{"formula": "rhombohedral KYbO2", "sg": "R-3m", "xc": "SCAN+rVV10", "remark": "doubtful", "mean electron effective mass [m_e]": 0.64}
{"formula": "tetragonal ordered Ba0.5Sr0.5TiSn2O6", "sg": "I4mm", "case": "biaxially strained by +1% in the (001) plane", "xc": "evGW0@r²SCAN", "calculated band gap [eV]": 3.35}
{"formula": "MgNi2Te3", "sg": "P6322", "case": "+0.8% biaxial strain in the (0001) plane", "xc": "PBEsol", "calculated band gap [eV]": 0.00}
{"formula": "SbCl5", "sg": "P21/c", "xc": "GW (G₀W₀@PBE)", "calculated band gap [eV]": 3.82}
{"formula": "hexagonal Lu3CuSnSe7", "sg": "P6_3", "xc": "PBEsol", "volume [Å³/atom]": 22.6}
{"formula": "monoclinic HfSi3O8", "sg": "C2/m", "xc": "AM05", "remark": "doubtful: it includes the strain energy of another functional's geometry", "formation energy [eV/atom]": -2.93}
{"formula": "tetragonal Nb5Ir4Pd", "sg": "P4/mmm", "case": "uniaxially strained by -2% along [001]", "xc": "r2SCAN", "mean transverse strain [%]": 0.631}
{"formula": "tetragonal Fe3Pt2Ni3", "sg": "P-4m2", "xc": "SevenNet-l3i5 (machine-learned potential)", "bulk modulus [GPa]": 180}